Calculated properties

AgTl gate electrode on amorphous SiO$_{2}$ by r2SCAN with HSE06 band edges (remark: a learned potential made the glass; doubtful) -> Schottky barrier to the valence band 5.482 eV